First-principles data

PBEsol predicts that tetragonal Ti5Cr3 (#123) has a V/N of 14.3 Å^3/atom.
MACE-MPA-0 (machine-learned potential) gives monoclinic Cu2CdGeTe4 (#5) a V/N of 29.9 Å^3/atom.
PBEsol gives orthorhombic Co2Pt2NiAl5 (#38) (-1.2% uniaxial strain along [010]) a V/N of 12.6 Å^3/atom.
WC gives trigonal MgCdBe2Te4 (#156) a V/N of 27.5 Å^3/atom.
PBEsol predicts that VNbO4 (C2/c) has a V/N of 9.8 Å^3/atom.
r²SCAN+rVV10 gives monoclinic In2ZrSe3 (#11) a V/N of 27.2 Å^3/atom.
MACE-MPA-0 (machine-learned potential) gives Ti2CrN3 (I4/mmm) (-1.5% biaxial strain in the (001) plane) a V/N of 9.0 Å^3/atom.
LDA predicts that tetragonal Mo2Al3 (#139) (at 3 GPa) has a V/N of 14.5 Å^3/atom.